Computed values

gas-phase reaction MoCl5(NEt2) → MoCl5 + NEt2; a collision-limit estimate on r2SCAN-D4//PBE0-D3(BJ) (remark: not checked against measurements; the program warned about an electronic state); log10 of an upper bound on the high-pressure rate constant in s⁻¹ at 200 °C 4.0; log10 of an upper bound on the high-pressure rate constant in s⁻¹ at 300 °C 6.7; log10 of an upper bound on the high-pressure rate constant in s⁻¹ at 400 °C 8.7
gas-phase reaction MoO2(OEt)2 → MoO2(OEt) + OEt; a collision-limit estimate on CCSD(T)//PBE0-D3(BJ) (remark: not checked against measurements); log10 of an upper bound on the high-pressure rate constant in s⁻¹ at 200 °C -24.5; log10 of an upper bound on the high-pressure rate constant in s⁻¹ at 300 °C -16.6; log10 of an upper bound on the high-pressure rate constant in s⁻¹ at 400 °C -11.1
gas-phase reaction Te(SH)2 → Te(SH) + SH; a collision-limit estimate on ωB97M(2)//PBE0-D3(BJ) (remark: not checked against measurements); log10 of an upper bound on the high-pressure rate constant in s⁻¹ at 200 °C -6.6; log10 of an upper bound on the high-pressure rate constant in s⁻¹ at 300 °C -2.4; log10 of an upper bound on the high-pressure rate constant in s⁻¹ at 400 °C 0.5
the gas-phase reaction Hf(NHMe)(NMe2)3 → Hf(NMe2)3 + NHMe; a collision-limit estimate on PBE0-D3(BJ) (remark: not checked against measurements); log10 of an upper bound on the high-pressure rate constant in s⁻¹ at 200 °C -24.9; log10 of an upper bound on the high-pressure rate constant in s⁻¹ at 300 °C -17.3; log10 of an upper bound on the high-pressure rate constant in s⁻¹ at 400 °C -12.0
gas-phase reaction YCp3(PH3) → YCp3 + PH3; a collision-limit estimate on CCSD(T)//PBE0-D3(BJ) (remark: not checked against measurements); log10 of an upper bound on the high-pressure rate constant in s⁻¹ at 200 °C 12.2; log10 of an upper bound on the high-pressure rate constant in s⁻¹ at 300 °C 13.0
the gas-phase reaction Cr(CO)5(thf) → Cr(CO)4(thf) + CO, thf: tetrahydrofuran; a collision-limit estimate on ωB97M(2)//PBE0-D3(BJ) (remark: not checked against measurements); log10 of an upper bound on the high-pressure rate constant in s⁻¹ at 200 °C 2.9; log10 of an upper bound on the high-pressure rate constant in s⁻¹ at 300 °C 5.6; log10 of an upper bound on the high-pressure rate constant in s⁻¹ at 400 °C 7.4
the gas-phase reaction Ba(acac)2 → Ba(acac) + acac, acac: acetylacetonato; a collision-limit estimate on PBE0-D3(BJ) (remark: not checked against measurements); log10 of an upper bound on the high-pressure rate constant in s⁻¹ at 200 °C -31.1; log10 of an upper bound on the high-pressure rate constant in s⁻¹ at 300 °C -22.1; log10 of an upper bound on the high-pressure rate constant in s⁻¹ at 400 °C -15.8
gas-phase reaction [ZnMe(NMe2)]2 → 2 ZnMe(NMe2); a collision-limit estimate on ωB97M-V//PBE0-D3(BJ) (remark: not checked against measurements); log10 of an upper bound on the high-pressure rate constant in s⁻¹ at 200 °C 4.9; log10 of an upper bound on the high-pressure rate constant in s⁻¹ at 300 °C 7.3; log10 of an upper bound on the high-pressure rate constant in s⁻¹ at 400 °C 8.9
gas-phase reaction WO2Cl2 → WOCl2 + O; a collision-limit estimate on ωB97M(2)//PBE0-D3(BJ) (remark: not checked against measurements; a ground state's spin is unsure); log10 of an upper bound on the high-pressure rate constant in s⁻¹ at 200 °C -58.1; log10 of an upper bound on the high-pressure rate constant in s⁻¹ at 300 °C -44.8; log10 of an upper bound on the high-pressure rate constant in s⁻¹ at 400 °C -35.5
gas-phase reaction SiH3(OH) → SiH3 + OH; a collision-limit estimate on PBE0-D3(BJ) (remark: not checked against measurements); log10 of an upper bound on the high-pressure rate constant in s⁻¹ at 200 °C -36.6; log10 of an upper bound on the high-pressure rate constant in s⁻¹ at 300 °C -27.1; log10 of an upper bound on the high-pressure rate constant in s⁻¹ at 400 °C -20.5
gas-phase reaction Ir(C5Me5)(chd) → Ir(C5Me5) + chd, chd: 1,3-cyclohexadiene; a collision-limit estimate on CCSD(T)//PBE0-D3(BJ) (remark: not checked against measurements); log10 of an upper bound on the high-pressure rate constant in s⁻¹ at 200 °C -28.9; log10 of an upper bound on the high-pressure rate constant in s⁻¹ at 300 °C -20.1; log10 of an upper bound on the high-pressure rate constant in s⁻¹ at 400 °C -13.9
gas-phase reaction GaBr3 → GaBr2 + Br; a collision-limit estimate on ωB97M(2)//PBE0-D3(BJ) (remark: not checked against measurements); log10 of an upper bound on the high-pressure rate constant in s⁻¹ at 200 °C -20.5; log10 of an upper bound on the high-pressure rate constant in s⁻¹ at 300 °C -13.9; log10 of an upper bound on the high-pressure rate constant in s⁻¹ at 400 °C -9.3
gas-phase reaction [BH2Br]2 → 2 BH2Br; a collision-limit estimate on ωB97M(2)//PBE0-D3(BJ) (remark: not checked against measurements); log10 of an upper bound on the high-pressure rate constant in s⁻¹ at 200 °C 8.2; log10 of an upper bound on the high-pressure rate constant in s⁻¹ at 300 °C 10.0; log10 of an upper bound on the high-pressure rate constant in s⁻¹ at 400 °C 11.2
gas-phase reaction Rh(allyl)3 → Rh(allyl)2 + allyl; a collision-limit estimate on CCSD(T)//PBE0-D3(BJ) (remark: not checked against measurements; the program warned about an electronic state); log10 of an upper bound on the high-pressure rate constant in s⁻¹ at 200 °C -5.5; log10 of an upper bound on the high-pressure rate constant in s⁻¹ at 300 °C -1.1; log10 of an upper bound on the high-pressure rate constant in s⁻¹ at 400 °C 2.0
gas-phase reaction Sn(hfac)2 → Sn(hfac) + hfac, hfac: hexafluoroacetylacetonato; a collision-limit estimate on r2SCAN-D4//PBE0-D3(BJ) (remark: not checked against measurements); log10 of an upper bound on the high-pressure rate constant in s⁻¹ at 200 °C -19.6; log10 of an upper bound on the high-pressure rate constant in s⁻¹ at 300 °C -12.5; log10 of an upper bound on the high-pressure rate constant in s⁻¹ at 400 °C -7.5
gas-phase reaction Cu(nacnac)(C2Me2) → Cu(nacnac) + butyne, C2Me2: 2-butyne, butyne: 2-butyne, nacnac: N,N'-dimethyl-2,4-pentanediiminato; a collision-limit estimate on r2SCAN-D4//PBE0-D3(BJ) (remark: not checked against measurements); log10 of an upper bound on the high-pressure rate constant in s⁻¹ at 200 °C 2.3; log10 of an upper bound on the high-pressure rate constant in s⁻¹ at 300 °C 5.2; log10 of an upper bound on the high-pressure rate constant in s⁻¹ at 400 °C 7.1
gas-phase reaction WMe6 → WMe5 + Me; a collision-limit estimate on ωB97M(2)//PBE0-D3(BJ) (remark: not checked against measurements); log10 of an upper bound on the high-pressure rate constant in s⁻¹ at 200 °C 1.7; log10 of an upper bound on the high-pressure rate constant in s⁻¹ at 300 °C 4.8; log10 of an upper bound on the high-pressure rate constant in s⁻¹ at 400 °C 7.0
gas-phase reaction WO2Cl2 → WO2Cl + Cl; a collision-limit estimate on ωB97M-V//PBE0-D3(BJ) (remark: not checked against measurements); log10 of an upper bound on the high-pressure rate constant in s⁻¹ at 200 °C -30.8; log10 of an upper bound on the high-pressure rate constant in s⁻¹ at 300 °C -22.4; log10 of an upper bound on the high-pressure rate constant in s⁻¹ at 400 °C -16.5
gas-phase reaction GaBr3(NH2Me) → GaBr3 + MeNH2; a collision-limit estimate on CCSD(T)//PBE0-D3(BJ) (remark: not checked against measurements); log10 of an upper bound on the high-pressure rate constant in s⁻¹ at 200 °C 2.3; log10 of an upper bound on the high-pressure rate constant in s⁻¹ at 300 °C 5.1; log10 of an upper bound on the high-pressure rate constant in s⁻¹ at 400 °C 7.0
the gas-phase reaction AlMe3(SMe2) → AlMe3 + Me2S; a collision-limit estimate on ωB97M(2)//PBE0-D3(BJ) (remark: not checked against measurements); log10 of an upper bound on the high-pressure rate constant in s⁻¹ at 200 °C 10.2; log10 of an upper bound on the high-pressure rate constant in s⁻¹ at 300 °C 11.4; log10 of an upper bound on the high-pressure rate constant in s⁻¹ at 400 °C 12.3
gas-phase reaction MgCp(SH) → MgCp + SH; a collision-limit estimate on PBE0-D3(BJ) (remark: not checked against measurements); log10 of an upper bound on the high-pressure rate constant in s⁻¹ at 200 °C -22.1; log10 of an upper bound on the high-pressure rate constant in s⁻¹ at 300 °C -15.4; log10 of an upper bound on the high-pressure rate constant in s⁻¹ at 400 °C -10.7
the gas-phase reaction PtCl2(tmeda) → PtCl(tmeda) + Cl, tmeda: tetramethylethylenediamine; a collision-limit estimate on ωB97M(2)//PBE0-D3(BJ) (remark: not checked against measurements); log10 of an upper bound on the high-pressure rate constant in s⁻¹ at 200 °C -26.2; log10 of an upper bound on the high-pressure rate constant in s⁻¹ at 300 °C -18.5; log10 of an upper bound on the high-pressure rate constant in s⁻¹ at 400 °C -13.1
gas-phase reaction MgCp(NEtMe) → MgCp + NEtMe; a collision-limit estimate on ωB97M-V//PBE0-D3(BJ) (remark: not checked against measurements); log10 of an upper bound on the high-pressure rate constant in s⁻¹ at 200 °C -14.3; log10 of an upper bound on the high-pressure rate constant in s⁻¹ at 300 °C -8.6; log10 of an upper bound on the high-pressure rate constant in s⁻¹ at 400 °C -4.6
gas-phase reaction InF2Cl → InFCl + F; a collision-limit estimate on ωB97M(2)//PBE0-D3(BJ) (remark: not checked against measurements); log10 of an upper bound on the high-pressure rate constant in s⁻¹ at 200 °C -30.5; log10 of an upper bound on the high-pressure rate constant in s⁻¹ at 300 °C -22.2; log10 of an upper bound on the high-pressure rate constant in s⁻¹ at 400 °C -16.3